DFT results

Crystal, Symmetry, Theory, Magnetization [T], P(EF) [%]
Ir3 Pd1 Y4, No. 123, DFT-r2SCAN, 0.027, 3